lutetium niobate (space group P$\bar{4}$m2) (P = 4 GPa) was studied in WC, where its computed lowest direct bandgap equals 1.978 eV.

Pd2Ni6Ge7Si (space group Pm) (-1% biaxial strain in the (001) plane) was studied in PBEsol, where its D(E) averaged from about 0.4 eV below to about 0.4 eV above E$_F$ equals 0.308 states/eV per atom, its strain energy per atom equals 2.286 meV atom⁻¹ and its average in-plane stress (σ$_{xx}$ + σ$_{yy}$)/2 (tensile > 0) equals -2.419 GPa.